Simulation summary

* Cs$_{2}$P$_{2}$S$_{6}$ [Immm, orthorhombic]: rev-vdW-DF2 cell volume per atom 29.4 Å³/atom
* VRaSe$_{3}$ [Cmc2$_{1}$, orthorhombic]: DFT-r2SCAN TDDFT absorption depth at 30.4 nm 104.7 nm, TDDFT absorption depth at 58.4 nm 10.8 nm, 30.4 nm reflectivity calculated with time-dependent DFT 0.17 %, 58.4 nm reflectivity calculated with time-dependent DFT 16.5 %
* Mg2CrGa3 [Amm2]: DFT-r2SCAN ρ 4.86 g/cm3, energy relative to the most stable decomposition products 93 meV/atom, cohesive energy (E$_{coh}$) 2.66 eV per atom, electronic DOS g(E$_{F}$) 0.32 per eV per atom
* Sr3AgZn [P21/m]: DFT-r2SCAN product λ⟨ω²⟩ of EPC constant and mean square phonon frequency in r2SCAN, with any SOC correction 28 meV², ω$_{log}$ 7.4 meV
* antimony telluride iodide [C2/m, monoclinic]: r²SCAN+rVV10 modulus of rigidity 10 GPa, elastic modulus (E) 26 GPa
* Ca2SnSiAs4 [I-4]: DFT-HSE06 calculated bandgap 1.56 eV
* Ca$_{4}$Sb$_{2}$O$_{9}$ [P$\bar{3}$c1, trigonal]: DD-r²SCANH with spin-orbit coupling calculated bandgap 6.39 eV
* VMgCuO$_{4}$ [Cmcm, orthorhombic]: DFT-r2SCAN modulus of rigidity 54 GPa, elastic modulus (E) 142 GPa
* FeMo$_{4}$Hf$_{9}$ [P6$_{3}$/mmc, hexagonal]: r²SCAN, for the best-conducting or the mean polarisation (remark: above a zero of ε1 at 1.01 eV that is too damped to count) energy of the first plasmon for the polarisation of highest conductivity or averaged over polarisations 19.30 eV
* NiCu$_{2}$SiO$_{5}$ [P1, triclinic]: r²SCAN+U modulus of rigidity 44 GPa, elastic modulus (E) 115 GPa
* TcMnDy$_{2}$O$_{6}$ [P2$_{1}$/c, monoclinic]: r²SCAN+U (remark: 4f moments left out) total magnetic moment per atom 0.20 μB/atom
* SnCrSe$_{3}$ [R$\bar{3}$, rhombohedral], temperature: 300, mass of: Sn, mass: 28.1: Boltzmann equation in r²SCAN+rVV10, with Sn's mass set to 28.1 r²SCAN BTE mode-averaged phonon linewidth normalized by frequency at room temperature with mass substitution on one element 1.40 %, coherence fraction κ$_{C}$/(κ$_{P}$ + κ$_{C}$) at room temperature from r2SCAN BTE calculations with one element's mass modified 2.00 %, relative weight of four-phonon processes in the scattering of heat-conducting phonons at room temperature after changing the mass of one atomic species (r2SCAN Boltzmann transport) 8.0 %, phonon mean free path at 50% cumulative lattice thermal conductivity at room temperature (BTE, r2SCAN, one element's mass changed) 87.6 nm
* CdMg$_{4}$Se$_{5}$ [I$\bar{4}$, tetragonal]: DFT-r2SCAN ρ 3.75 g/cm3, energy relative to the most stable decomposition products 5 meV/atom, cohesive energy (E$_{coh}$) 3.38 eV per atom
* Cu3TaTe2Se2 [Cmm2], (110) surface: DFT-r2SCAN IP 4.58 eV
* TiGeO$_{4}$ [Cmmm, orthorhombic]: strained cells' levels (r²SCAN, without spin-orbit coupling) DP constant for holes 0.7 eV
* AlCu$_{2}$BSe$_{4}$ [I$\bar{4}$, tetragonal], (103) surface: DFT-r2SCAN surface formation energy 0.52 J/m^2
* orthorhombic indium orthovanadate: BSE on r²SCAN linear dichroism at the O 1s absorption edge 3.30 Mb, BSE core-exciton binding energy of the first O K-edge peak 2.8 eV
* zinc dihydroxide [P2$_{1}$2$_{1}$2$_{1}$, orthorhombic]: DFT-HSE06 calculated bandgap 4.93 eV
* AlSiTe$_{3}$ [P$\bar{3}$1m, trigonal]: r²SCAN+rVV10 ρ 4.99 g/cm3, energy relative to the most stable decomposition products -15 meV/atom, cohesive energy (E$_{coh}$) 3.54 eV per atom
* CoHoSi$_{2}$ [Cmcm, orthorhombic]: DFT-r2SCAN modulus of rigidity 66 GPa, elastic modulus (E) 171 GPa
* Th$_{4}$C$_{3}$ [R$\bar{3}$m, rhombohedral]: r²SCAN+D4 ρ 10.48 g/cm3, energy relative to the most stable decomposition products 16 meV/atom, electronic DOS g(E$_{F}$) 0.52 per eV per atom
* AlAcO$_{3}$ [Pm$\bar{3}$m, cubic]: G0W0@r²SCAN (with r²SCAN's spin-orbit coupling added) calculated difference between the direct and fundamental band gaps (G0W0+SOC) 0.00 eV
* La$_{2}$H$_{3}$O [Pn$\bar{3}$m, cubic], (111) surface: r²SCAN+rVV10 vacuum work function 2.37 eV
* Al$_{5}$Ni$_{2}$Zr [I4/mmm, tetragonal], (001) surface, spin-paired calculation: r²SCAN+rVV10 surface formation energy 2.20 J/m^2
* Be$_{2}$MgSe$_{3}$ [Cc, monoclinic]: r²SCAN+rVV10 ρ 3.91 g/cm3, energy relative to the most stable decomposition products 56 meV/atom, cohesive energy (E$_{coh}$) 4.01 eV per atom
* AgCsTe$_{3}$ [C2/c, monoclinic]: r²SCAN+rVV10 cell volume per atom 37.5 Å³/atom
* BiAuNa$_{2}$ [Cmcm, orthorhombic]: DFT-HSE06 calculated bandgap 0.66 eV
* Pb4SnTeS4 [R3m]: AMSET without the carriers' screening of phonons (r²SCAN's bands fitted to HSE06's, with spin-orbit coupling) μ$_{p}$ at 600 K from AMSET 223 cm² V⁻¹ s⁻¹, p-type PF_max (AMSET, 600 K) 9.3 μW/(cm K²), p-type Seebeck coefficient S (10¹⁹ cm⁻³, 600 K, AMSET) 161 uV/K, ZT_max (p-type, T = 600 K, κ$_{ph}$ assumed) 0.34, μ$_{h}$ (AMSET, 600 K, second-best axis) 234 cm² V⁻¹ s⁻¹, 1/τ$_{POP}$ (holes, pure crystal, 600 K) 67.7 per ps
* Pd$_{8}$Ca [I4/mmm, tetragonal]: DFT-r2SCAN total magnetic moment per atom 0.00 μB/atom
* alpha-strontium carbodiimide [Pnma, orthorhombic]: DFT-r2SCAN modulus of rigidity 17 GPa, elastic modulus (E) 47 GPa
* YAgCr2O8 [I-4m2]: DFT-r2SCAN cell volume per atom 13.3 Å³/atom
* Pb$_{3}$Zr$_{5}$Te [P6$_{3}$/mcm, hexagonal]: DFT-r2SCAN E$_{f}$ -0.49 eV per atom